First-principles data

Mg4InSn5 [P4/mmm, no. 123] / r²SCAN / calculated Eg (with SOC): 0.00 eV
Ba2Au12Ga7 [P-3, no. 147] / r²SCAN / calculated Eg (with SOC): 0.00 eV
PtAg2Au6 [C2/m, no. 12] / r²SCAN / calculated Eg (with SOC): 0.00 eV
Ta2Nb3Mo2 [R-3m, no. 166] / r²SCAN / calculated Eg (with SOC): 0.00 eV